Calculated properties

formula, symmetry, system, functional, remark, result, experiment
ScIn2AlN4, R3m, -, PBEsol, without LO-TO splitting, highest Γ-point phonon frequency 648 cm-1, -
CuAsSe₂, -, "(100)-oriented film, ca. 8 Å thick, in the ordered crystal's own setting", PBEsol, -, VBM depth below vacuum 4.88 eV, -
CaLa₂Te₃, -, "(10-10)-oriented film, slab thickness ca. 12 Å, Miller indices {211} in the underlying cubic lattice, Lu substitution at the outermost La positions", PBEsol, -, mean NN distance 3.007 Å; geometric thickness (center to center of the outermost atoms) 10.18 Å; dNN between a substituted site and the rest of the film 2.853 Å, -
Co, P6/mmm, "(0001) surface, 5.6 Å film", PET-OMat-S (machine-learned potential), -, E_surf 2.26 J m⁻², "Co (Fm-3m): mean surface energy 2.282 J/m² (high temperature, near melting point)"
AgSn4, P4/nbm, -, r²SCAN, -, lattice parameter a 6.466 Å; c-axis lattice parameter 6.187 Å; ρ 7.482 g/cm³; mean NN distance 2.929 Å; minimum nearest-neighbour distance 2.929 Å, -
TiTa₂W₈, -, "(001)-oriented film, thickness ≈ 14 Å, indices referred to the ordered cell, Mo substituted for the outermost W", HSEsol, -, DOS within ~0.2 eV of EF 0.545 states/eV per atom, -
RhAuCu₁₄, "Amm2, orthorhombic", -, SG4, -, DOS within ~0.4 eV of EF 0.395 states/eV per atom, -
MgCdZnTe₃, "Imm2, orthorhombic", "(010)-oriented surface, slab thickness = 4.5 Å", HSE06, -, E_surf 0.23 J m⁻², -
Nb₂GaC MAX phase, -, -, PBEsol+DMFT, -, theoretical E_gap 0.00 eV, -
LiNbO2, P63/mmc, "Si substituting for O, 1 in 16", vdW-DF-cx, -, theoretical largest gap near EF 1.187 eV; theoretical E_LUMO − E_HOMO 0.078 eV, -
CoPt₃, "I4/mmm, tetragonal", "(100)-oriented surface, slab thickness = 7.6 Å", r²SCAN, -, DOS within ~0.2 eV of EF 0.908 states/eV per atom; spin polarization near the Fermi level -35.14 %; maximum site-projected spin moment 2.318 μ_B, -
Nb2WCN2, P-6m2, -, PBEsol+DMFT, -, highest long-lived on-site d-electron moment in the paramagnetic (PM) phase 0.013 μ_B; maximum instantaneous local moment of a d shell 1.623 μ_B, -
CsCrTe₂, "R-3m, rhombohedral", "(11-20)-oriented surface, slab thickness = 6.2 Å", HSE06, doubtful, electron work function 3.48 eV, -
In₅Al₂N₃As₄, "R3m, rhombohedral", "substitutional phosphorus impurity at the arsenic site (site 4 of 4), 25% P substitution", optB86b-vdW, -, DOS within ~0.4 eV of EF 0.068 states/eV per atom, -
V₃MoGe₈, "Immm, orthorhombic", -, mBEEF, doubtful: it includes the strain energy of another functional's geometry, ΔHf -0.18 eV per atom, -
MgV₂O₄, "P3m1, trigonal", "substitutional titanium impurity at the vanadium site (site 6 of 6), substituted fraction x = 1/12", vdW-DF-cx, -, DOS within ~0.4 eV of EF 0.549 states/eV per atom; spin polarization near the Fermi level 81.78 %; net μ_spin per cell 22.76 μ_B; maximum site-projected spin moment 2.001 μ_B, -